DFT results

[r2SCAN] ZnAl2P2S in P3m1: G-modulus = 46 GPa, E-modulus = 116 GPa